First-principles data

InMo2N3 in P63/mmc, hexagonal; r2SCAN meta-GGA; energy of formation -0.5 eV/atom
tetragonal GaMn2Ni in I-4m2, tetragonal; r2SCAN meta-GGA; energy of formation -0.3 eV/atom
AlB3Ni2 in P63/mmc, hexagonal; r2SCAN meta-GGA; energy of formation 0.1 eV/atom
Al3CrRu in P4mm, tetragonal; r2SCAN meta-GGA; energy of formation -0.5 eV/atom